LAK ΔSCF on r2SCAN geometries run on amorphous InGaZnO4 with a low mass density of 5.53 g cm⁻³, Zn atom (neighbours O at 1.90 and 1.96 Å; H at 1.55 Å; nearest metal Zn at 2.98 Å; 1.55 Å from the defect) at an O vacancy holding two H (charge 0; as two H on metals; the missing O was bonded to 3 In and 1 Ga; nearest metals Ga at 1.9 Å, In at 2.3 Å, In at 2.4 Å, In at 2.8 Å and In at 3.6 Å) (remark: not checked against measurements; a learned potential made the glass; includes a lasting rearrangement of the glass) finished: Zn 2p core-level shift (CLS) from the mean Zn binding energy in the pristine film = 0.48 eV